Calculated properties

PBEsol Born charges predicts that the cell's unreacted O-H bonds (5, held in place) around the step O-H* + Si(nPr)Cl3 → O-SiCl3* + C3H8 on α-cristobalite SiO2(101) surface with 4.9 single silanol groups per nm² (1.6 nm² surface cell) (remark: not checked against measurements; the product may have lower forms; rough, from few k-points) has a sum of the infrared intensities of their stretching vibrations after the step, for light polarized along the surface normal of 37 km/mol.
PBEsol Born charges gives the cell's unreacted Si-H bonds (14, held in place) around the step Cl* + H* → HCl(g) (with one atom from each of two neighbouring top atoms that aren't dimerised (SiH-Cl and GeH-H); each site atom also has an outer H) on Si(001)-(2×1) slab with the remaining surface sites passivated by hydrogen (2.4 nm² surface cell) (remark: not checked against measurements; rough, from few k-points) a total IR int. of their str. modes (before step, out-of-plane E-field) of 168 km/mol.
PBEsol Born charges predicts that the cell's unreacted Ge-H bonds (15, held in place) around the step GeH3* → GeH* + H2(g) (at the two atoms of one dimer (Ge-GeH3 and Ge-H)) on Ge(001)-(2×1) slab with the remaining surface sites passivated by hydrogen (2.6 nm² surface cell) (remark: not checked against measurements; rough, from few k-points) has a total IR int. of their str. modes (before step, out-of-plane E-field) of 329 km/mol.
PBEsol Born charges gives the cell's unreacted O-H bonds (17, held in place) around the step O-H* + SiMe2(NMe2)2 → O-SiMe2(NMe2)* + HNMe2 on hydroxylated α-Al2O3(0001), with 15.3 bridging OH per nm² (1.4 nm² cell) (remark: not checked against measurements; the product may have lower forms; rough, from few k-points) a sum of the infrared intensities of their stretching vibrations after the step, for light polarized along the surface normal of 69 km/mol.
PBEsol Born charges predicts that the cell's unreacted N-H bonds (19, held in place) around the step N-H* + SiMe3(NMe2) → N-SiMe2(NMe2)* + CH4 on (0001) surface of β-Si3N4 bearing 6.0 NH2 and 6.0 NH per square nanometer (1.5 nm² surface cell) (remark: not checked against measurements; the product may have lower forms; rough, from few k-points) has a sum of the infrared intensities of their stretching vibrations after the step, for light polarized along the surface normal of 197 km/mol.
PBEsol Born charges gives the cell's unreacted Si-H bonds (3, held in place) around the step Si-H* + SiMe3(NMe2) → Si-SiMe3* + HNMe2 on hydrogen-terminated Si0.5Ge0.5(100) (2×1 reconstruction, one hydrogen atom at each end of every dimer) (1.2 nm² surface cell) (remark: not checked against measurements; one random arrangement of the alloy; the product may have lower forms; rough, from few k-points) a sum of the infrared intensities of their stretching vibrations after the step, for light polarized along the surface normal of 30 km/mol.
PBEsol Born charges gives the cell's unreacted O-H bonds (6, held in place) around the step O-H* + HfCl4 → O-HfCl3* + HCl on hydroxylated MgO(111), with 13.1 bridging OH per nm² (0.9 nm² surface cell) (remark: not checked against measurements; rough, from few k-points) a total IR int. of their str. modes (before step, out-of-plane E-field) of 13 km/mol.